Computed values

PBEsol gives Cd substituting for Na in KNaSmTaO5 (space group P4/nmm) (1 in 4) an a-axis lattice constant of 5.698 Å, a lattice constant c of 8.179 Å, a doped-site bond distance d_avg, averaged over the 5 nearest neighbours of 2.211 Å and a change in average atomic volume of 0.742 %.

r2SCAN predicts that Ba2IrAgN (space group No. 123) has a density of states within about 0.4 eV of the Fermi energy of 0.375 states/eV per atom.